First-principles data

Compound; Symmetry; Case; Method; Cell volume per atom [Å³ per atom]
TaNbTiCN₂; P1, triclinic; 2 + 2 superlattice; r2SCAN; 11